Formula	System	Method	Remark	Result
amorphous InGaZnO_x (In/Ga/Zn molar ratio 3/2/1)	Ga atom (bonded to 5 O; 3.31 Å from the defect) at interstitial H (charge -1; as H on metal; nearest metals In at 1.9 Å, In at 1.9 Å, Zn at 2.7 Å, In at 3.2 Å and In at 3.3 Å)	r²SCAN	not checked against measurements; a learned potential made the glass; usually not the lowest form at this charge; without the cell's charged background, about 0.2 eV higher per unit of positive charge; with the core hole its sign may differ	initial-state Ga 1s core-level shift (CLS) from the mean Ga binding energy in the defect-free film -0.26 eV; defect-induced initial-state shift in the Ga 1s binding energy of the same atom -0.24 eV
surface decomposition of CH<sub>3</sub>CCH* to CH<sub>3</sub>CC* + H* on the Si termination of NbSi<sub>2</sub>(10-12)	-	r2SCAN+rVV10//rev-vdW-DF2	the same calculation in rev-vdW-DF2 missed its lab check	barrier height from the adsorbed reactant to the transition state 1.32 eV; E<sub>TS</sub> − E(gas-phase reactant) -1.50 eV